Calculated properties

Compound & Space group & Theory & Result \\
\hline
rhombohedral InZnI₄Br & R3 & r2SCAN+U+rVV10 & density 3.93 g/cm3 \\
Cs2Bi2ThSe6 & P-31m & r2SCAN+rVV10 & density 5.75 g/cm3; energy above the convex hull of competing phases 8 meV/atom; crystal binding energy relative to isolated atoms 3.88 eV atom⁻¹ \\
tetragonal Ba₃SeCl₄ & I4/mcm & PBE & density 4.22 g/cm3; energy above the convex hull of competing phases 117 meV/atom; crystal binding energy relative to isolated atoms 4.13 eV atom⁻¹ \\
VIrAl & P63/mmc & PBE & density 10.63 g/cm3; energy above the convex hull of competing phases 149 meV/atom; crystal binding energy relative to isolated atoms 5.93 eV atom⁻¹; total density of states (TDOS) at EF 0.66 per eV per atom \\
TaNiSi & P-62m & r2SCAN & density 11.12 g/cm3; crystal binding energy relative to isolated atoms 6.37 eV atom⁻¹; total density of states (TDOS) at EF 0.72 per eV per atom \\
Hg4FeSe5 & I-4 & r2SCAN & density 7.43 g/cm3; crystal binding energy relative to isolated atoms 2.16 eV atom⁻¹ \\
monoclinic CrLiGe₂O₆ & C2/c & r2SCAN & density 4.48 g/cm3; energy above the convex hull of competing phases 43 meV/atom; crystal binding energy relative to isolated atoms 5.03 eV atom⁻¹ \\
Ra3SiO5 & P-43m & r2SCAN & density 7.31 g/cm3; energy above the convex hull of competing phases 88 meV/atom; crystal binding energy relative to isolated atoms 5.50 eV atom⁻¹ \\